Task: estimate the ωB97X-D3(BJ) result for gaseous Fe(CO)4(PMe3)⁺ (doublet, cation of: tetracarbonyl(trimethylphosphine)iron).
Answer: largest C–Fe–P bond angle 170 deg